Simulation summary

According to r²SCAN, a neutral Ta vacancy in GaTa4Se8 (space group F-43m) (Ta-rich) (remark: Another defect let the crystal relax to a form that is 6 meV per atom lower, so the crystal may be unstable, though in a metal so small a gain may come from the sampling of k-points) has an E_f of 1.7 eV.
According to r²SCAN, a neutral magnesium-site vacancy in brannerite-type MgV₂O₆ (space group #12) (Mg-rich conditions) has an E_f of 9.5 eV.
At the r²SCAN level, a neutral rhodium-site vacancy in Zr₅Rh₂In₄ (space group #55) (Rh-rich conditions) shows an E_f of 2.5 eV.
According to r²SCAN, a neutral oxygen-site vacancy in Ba₄Zr₃O₁₀ (space group #139) (lattice site 4e, (x, y, z) = (0, 0, 0.21), at the O-rich chemical potential) has an E_f of 6.7 eV.
At the r²SCAN level, a neutral scandium-site vacancy in ScPdGa (space group #62) (Sc-rich conditions) shows an E_f of 3.0 eV.
According to r²SCAN, a neutral Co vacancy in ErCoSi2 (space group Cmcm) (Co-rich) has an E_f of 1.1 eV.
At the r²SCAN+rVV10 level, a neutral sulfur-site vacancy in VSbS₄ (space group #12) (Wyckoff 4i, x = 0.38, y = 0, z = 0.73, sulfur-rich growth) shows an E_f of 1.6 eV.
At the r²SCAN level, a neutral Pd vacancy in Pd3In (space group Pm-3m) (Pd-rich) shows an E_f of 1.1 eV.
At the r²SCAN level, a neutral magnesium-site vacancy in MgB₉N (space group #166) (Mg-rich conditions) shows an E_f of 3.0 eV.
According to r²SCAN, a neutral indium-site vacancy in RhIn₂ (space group #123) (In-rich conditions) has an E_f of 1.1 eV.
At the r²SCAN level, a neutral oxygen-site vacancy in Cu₂V₂O₇ (space group #43) (Wyck. 16b, frac. coords. 0.1 0.09 0.7, O-rich environment) shows an E_f of 2.1 eV.
At the r²SCAN level, a neutral zinc-site vacancy in rutile ZnF₂ (space group #136) (Zn-rich conditions) shows an E_f of 8.7 eV.
At the r²SCAN level, a neutral oxygen-site vacancy in orthorhombic LiCuVO₄ (Wyck. 8h, x/a = 0, y/b = 0.01, z/c = 0.73, O-rich chemical potentials) shows an E_f of 3.5 eV.
At the r²SCAN+rVV10 level, a neutral sulfur-site vacancy in ordered Mg₀.₂Cd₀.₈S (space group #82) (Wyckoff 2c, x = 0, y = 0.5, z = 0.25, sulfur-rich) shows an E_f of 2.9 eV.
At the r²SCAN level, a neutral fluorine-site vacancy in EuMoO₄F (space group #14) (F-rich conditions) shows an E_f of 2.0 eV.
At the r²SCAN level, a neutral zirconium-site vacancy in ZrCo₃B₂ (space group #191) (Zr-rich conditions) (remark: Another defect let the crystal relax to a form that is 6 meV per atom lower, so the crystal may be unstable, though in a metal so small a gain may come from the sampling of k-points) shows an E_f of 4.7 eV.
At the r²SCAN level, a neutral silicon-site vacancy in YCu₂Si₂ (space group #139) (Si-rich conditions) shows an E_f of 2.3 eV.
According to r²SCAN, a neutral silicon-site vacancy in 1H-CaAlSi (Si-rich conditions) has an E_f of 1.9 eV.
At the r²SCAN level, a neutral calcium-site vacancy in Ca₂ZnAsP (space group #36) (4a position, fractional coordinates 0, 0.03, 0, calcium-rich environment) shows an E_f of 4.2 eV.
At the r²SCAN level, a neutral scandium-site vacancy in Ba₃Sc₄O₉ (space group #166) (Wyckoff 6c, x = 0, y = 0, z = 0.16, scandium-rich) shows an E_f of 12.5 eV.
At the r²SCAN level, a neutral Co vacancy in ErCo2Si2 (space group I4/mmm) (Co-rich) shows an E_f of 1.7 eV.
According to r²SCAN, a neutral cadmium-site vacancy in Cd₂OS (space group #122) (Cd-rich conditions) has an E_f of 3.9 eV.
At the r²SCAN level, a neutral Se vacancy in Na2ZrSe3 (space group C2/m) (site 8j at 0.24 0.18 0.27, Se-rich) (remark: may be in an excited spin state) shows an E_f of 3.8 eV.
At the r²SCAN level, a neutral oxygen-site vacancy in karrooite (MgTi₂O₅) (8f position, fractional coordinates 0, 0.05, 0.11, oxygen-rich environment) shows an E_f of 5.7 eV.